{"compound": "orthorhombic In4GaSb3As2", "space_group": "Imm2", "method": "PET-MAD-S 1.6 (machine-learned potential)", "G_Hill [GPa]": 24.67, "VRH Young's modulus [GPa]": 63.22}